First-principles data

r2SCAN gives EuLa$_{2}$S$_{4}$ (space group I-42d, #122) an electron effective mass for density of states calculations of 0.37 mₑ, an effective DOS N$_{c}$ (T = 300 K) of 5.6e+18 per cm³, a splitting between the lowest CB and the next like-spin CB of 0.10 eV, an energy separation to the opposite-spin conduction band minimum of 0.11 eV, a density of states effective mass of holes of 20 mₑ and a N$_{V}$ (300 K) of 2.2e+21 per cm³.
r2SCAN gives GaNiDy$_{3}$Se$_{7}$ (space group P6$_{3}$, #173) a mean net atomic charge of Dy from Bader analysis of 1.91 e, a mean net atomic charge of Ni from Bader analysis of 0.68 e, a mean net atomic charge of Ga from Bader analysis of 1.09 e and a mean net atomic charge of Se from Bader analysis of -1.07 e.
r2SCAN gives Ga$_{4}$Cu$_{3}$CoY$_{2}$ (space group P-4m2, #115) (remark: metallic, and in good metals electrons carry most of the heat) a B/G ratio of 2.07, a speed of longitudinal sound waves of 4.94 km/s, a transverse wave speed c$_{T}$ of 2.68 km/s, an average acoustic velocity of 2.99 km/s, a Debye temperature (Θ$_{D}$) of 348 K and a minimum lattice thermal conductivity κ$_{min}$ of 0.88 W m-1 K-1.
r2SCAN predicts that SnAs$_{3}$ (space group R-3m, #166) has a formation energy from the elements of -0.04 eV atom⁻¹.